Calculated properties

When AlTc₂Ti (Fm3̄m, No. 225) is calculated with PBEsol, fully quasi-harmonic, the mean linear thermal expansion at 300 K in the full quasi-harmonic approximation by PBEsol is 9.7 10⁻⁶/K. When MoNb₂ZrN₄ (P6̄m2, No. 187) is calculated with LDA, the formation energy is -1.37 eV/atom. When LiAlH (P4/mmm) is calculated with r2SCAN+rVV10, the volume is 11.3 Å³/atom. When AlBe₂Th₂Si (Imm2, No. 44) is calculated with GGA-PBEsol, the phonon-limited resistivity at 300 K is 44.2 μΩ cm.